| formula | space group | case | functional | work function [eV] |
|---|---|---|---|---|
| Yb2Pb(10-10) surface | No. 194 | outermost layer YbPb, subsurface 2 Yb | DFT (r2SCAN) | 3.58 |
| CaPd2Al3(11-20) surface | No. 191 | outermost layer Ca3Pd2Al, subsurface 2 Al | DFT (r2SCAN) | 3.32 |
| SrGaTeO5(010) surface | No. 15 | outermost layer half a plane of Te, subsurface 3 O | DFT (r2SCAN) | 4.18 |
| Sc3Ni2Si4(001) surface | No. 62 | outermost layer Si (out of NiSi), subsurface Sc, Ni, Sc, Sc, Si, Si, Si, Si, Sc, Sc, Ni, Sc, Si, NiSi, NiSi, Si, Sc, Ni, Sc, Sc, Si, Si, Si, Si, Sc, Sc, Ni, Sc, Si, NiSi and Ni (out of NiSi) | DFT (r2SCAN) | 3.48 |
| TmCr4Al8(101) surface | No. 139 | outermost layer Al, subsurface Al and Cr2Al2 | DFT (r2SCAN) | 4.37 |
| SrZn11(101) surface | No. 141 | outermost layer Sr, subsurface 2 Zn | DFT (r2SCAN) | 3.11 |
| antiperovskite Ni3InN(100) surface | - | outermost layer Ni2N, subsurface NiIn | DFT (r2SCAN) | 4.93 |
| Sc16O15(0001) surface | No. 166 | outermost layer half a plane of Sc, subsurface 4 O and 4 Sc | DFT (r2SCAN) | 3.88 |